KTa0.25Sb0.75O3/AgTa0.25Nb0.75O3 on NdGaO3(001); a dielectric-dependent hybrid+SOC; valence band discontinuity ΔEv (positive if higher in KTa0.25Sb0.75O3): -1.596 eV; theoretical band gap Eg of KTa0.25Sb0.75O3: 3.837 eV; theoretical band gap Eg of AgTa0.25Nb0.75O3: 2.254 eV
β-Ga0.75Al1.25O3/β-Ga2O3 heterojunction, pseudomorphic on β-Al0.75Ga1.25O3(010); a dielectric-dependent hybrid+SOC (remark: this method failed a lab check: barrier for holes); valence band discontinuity ΔEv (positive if higher in β-Ga0.75Al1.25O3): -0.067 eV